Computed values

With MACE-MPA-0+D3(BJ) (machine-learned potential), we obtain for neutral mercury on the calcium site (Hg_Ca) in Ca2HgBr6 in C2/m (relative to the pure elements, supercell of 27 atoms) a defect formation energy of 5.00 eV.